HSE06 ΔSCF on r²SCAN+rVV10 geometries predicts that a surface Ti atom (bonded to 5 O, and to N of the adsorbate; 1.6 Å below the adsorbate-free surface's top heavy atom) beside intact adsorbed trisilylamine on (001)-oriented anatase TiO₂ after surface hydroxylation (4.7 × 10¹⁴ terminal OH groups/cm²) (adsorbate coverage of 0.78 per nm²) (remark: its lab check passed, but had no case like this; the real surface's full reconstruction is left out; its calibration, in a metal, may not carry over; less sure for a transition metal in a compound) has a BE(Ti 2p3/2) relative to E_vac of the surface prior to adsorption (single-line experimental calibration) of 463.67 eV.